First-principles data

ZnAuMg₂ [No. 11]; r2SCAN; width of the photon-energy range with hyperbolic dispersion: 0.00 eV; ⟨ε2^inter⟩ (800–2500 nm): 46
Sc2TiZn6 [P6/mmm]; r2SCAN; width of the photon-energy range with hyperbolic dispersion: 0.00 eV; ⟨ε2^inter⟩ (800–2500 nm): 27
ScMg2Al [Cmcm]; r2SCAN; width of the photon-energy range with hyperbolic dispersion: 0.00 eV; ⟨ε2^inter⟩ (800–2500 nm): 35
AlZnCu [No. 44]; r2SCAN; width of the photon-energy range with hyperbolic dispersion: 0.00 eV; ⟨ε2^inter⟩ (800–2500 nm): 67
Zn₃PdTi₈ [No. 123]; r2SCAN; width of the photon-energy range with hyperbolic dispersion: 0.00 eV; ⟨ε2^inter⟩ (800–2500 nm): 30
Al₁₁S₁₆ [No. 115]; r2SCAN; width of the photon-energy range with hyperbolic dispersion: 0.00 eV; ⟨ε2^inter⟩ (800–2500 nm): 1.5
BaSrCa2Ni [P4/mmm]; r2SCAN; width of the photon-energy range with hyperbolic dispersion: 0.00 eV; ⟨ε2^inter⟩ (800–2500 nm): 23
BiAg₃ [No. 194]; r2SCAN; width of the photon-energy range with hyperbolic dispersion: 0.00 eV; ⟨ε2^inter⟩ (800–2500 nm): 48